First-principles data

Crystal; Symmetry; Functional; Remark; Result
Sr2AlGeAs; No. 11; PBEsol; doubtful: the gap is so narrow that the bands may be crossed or inverted; calculated minimum direct energy gap 0.383 eV
K2RuF6; No. 164; HSE06; -; largest local magnetic moment (spin contribution) 1.661 μB